Calculated properties

a-InGaZnO4 cooled at a rate of 3 × 10¹² K/s, O atom (bonded to 1 Ga and 2 Zn; 3.08 Å from the defect) at an O vacancy (charge 0; the missing O was bonded to 1 In, 1 Ga and 2 Zn; nearest metals Ga at 1.7 Å, Zn at 1.7 Å, In at 2.6 Å, Zn at 2.8 Å and Ga at 3.7 Å)
functional: HSE06 on r²SCAN geometries
remark: such values missed their lab check; a learned potential made the glass
¹⁷O C_Q: 4.79 MHz